First-principles data

B atom replacing Si at the coincident-lattice interface between orthorhombic Pnma NiSi(010) and TaN(0001) of WC structure type with Ta termination, one solute atom per 1.42 nm², matched at 5:19 surface cells, rotated by 7.4°, TaN strained by 3.5% and -3% / DFT-PBEsol (remark: not checked against measurements; an idealized interface, with no sites tried inside the TaN; the solute relaxes over 1 Å off that site) / energy change on moving the solute from a substitutional site in bulk NiSi to the most stable segregation site: -0.66 eV